## tetragonal MgGeBi2 in No. 123
MS-B86bl results
volume: 25.6 Å³ per atom

## rhombohedral Ag3Rb2FrSb2 in No. 166
DFT-r2SCAN results
volume: 35.3 Å³ per atom